We ran r²SCAN on AgGa$_5$S$_8$ (P$\bar{4}$2m) and found that its elastic constant C$_{11}$ is 74.0 GPa, its elastic constant C$_{12}$ is 47.9 GPa, its elastic constant C$_{13}$ is 28.0 GPa, its elastic constant C$_{33}$ is 56.7 GPa, its elastic constant C$_{44}$ is 21.4 GPa and its elastic constant C$_{66}$ is 51.4 GPa.

When Ca2NCl (R-3m) is calculated with r²SCAN, the principal EFG component V$_{zz}$ at the Ca site is 1.90 ×10²¹ V/m², the Ca-site field-gradient asymmetry parameter is 0.00, the Ca quadrupolar coupling constant C$_Q$ (absolute value) is 1.88 MHz, the highest NQR transition frequency for Ca is 0.403 MHz, the principal EFG component V$_{zz}$ at the N site is 1.09 ×10²¹ V/m² and the N-site field-gradient asymmetry parameter is 0.00.

We ran r²SCAN+rVV10 on Cl$_6$Fr$_2$TlY (Fm$\bar{3}$m) and found that its calculated minimum direct energy gap is 4.42 eV, its calculated SOC-corrected band gap is 4.17 eV and its calculated spin-orbit-corrected direct band-gap energy is 4.17 eV.

We ran r²SCAN on La$_6$RuSn$_2$ (P$\bar{6}$2m) and found that its n(La 5d) per atom summed over filled states is 2.2, its centre of gravity of the occupied La 5d states with respect to the Fermi energy is -1.60 eV, its n(La 4f) per atom summed over filled states is 0.2, its centre of gravity of the occupied La 4f states with respect to the Fermi energy is -1.33 eV, its n(Ru 4d) per atom summed over filled states is 7.3 and its centre of gravity of the occupied Ru 4d states with respect to the Fermi energy is -2.04 eV.

We ran r²SCAN+rVV10 on C$_6$H$_6$CdN$_{10}$O$_2$S (P$\bar{1}$) and found that its elastic constant C$_{44}$ is 6.4 GPa, its elastic constant C$_{55}$ is 5.9 GPa, its elastic constant C$_{66}$ is 9.4 GPa, its elastic constant C$_{14}$ is 2.5 GPa, its elastic constant C$_{15}$ is -1.5 GPa and its elastic constant C$_{16}$ is -4.1 GPa.

When Fe$_2$Nb$_2$O$_7$ (C2/m) is calculated with HSE06, the calculated electronic band gap is 2.43 eV.

When AlAu$_2$CaGa (I$\bar{4}$m2) is calculated with r²SCAN, the ΔH$_f$ is -0.63 eV/atom.

When BiO$_{12}$Y$_6$ (R$\bar{3}$) is calculated with r²SCAN, the bulk modulus is 153 GPa.

We ran r²SCAN on CsGdCdO3 (Cmcm) and found that its net magnetization is 0.00 μB per atom.

When InK$_4$O$_{12}$Pu$_3$ (I4/mmm) is calculated with r²SCAN, the calculated SOC-corrected band gap is 0.17 eV.

We ran r²SCAN shifted to the HSE06 gap on Ag$_5$Ba$_2$LuS$_6$ (C2/m) and found that its zero-frequency electronic refractive index is 2.51, its clamped-ion dielectric permittivity ε(∞) is 6.28, its 589 nm refractive index is 2.69, its zero-frequency electronic birefringence Δn(0) is 0.101, its birefringence at 589 nm is 0.111 and its direct absorption onset at α = 1 μm⁻¹ is 2.54 eV.

When CrPd$_6$Rh (P4/mmm) is calculated with r²SCAN, the saturation magnetization is 0.11 T and the spin polarization ratio at the Fermi level is 62 %.

We ran r²SCAN on In$_2$Pd$_2$Pt$_3$ (C2/m) and found that its n(In 5p) per atom summed over filled states is 2.1 and its centre of gravity of the occupied In 5p states with respect to the Fermi energy is -4.19 eV.

When Cl$_6$GeTlV (P312) is calculated with r²SCAN+U+rVV10, the electron eff. mass (ab plane) is 3.3 mₑ and the electron effective mass along c is 7.0 mₑ.

We ran r²SCAN on CaIn$_2$Mg$_5$ (Immm) and found that its color coordinate L* is 89, its CIE a* is -2, its b* is 1 and its C* value in CIELAB color space is 2.

We ran r²SCAN on Pd2AuBi2 (C2/m) and found that its ε″ (interband, 3 eV) is 15 and its ε″ (interband, 5 eV) is 6.4.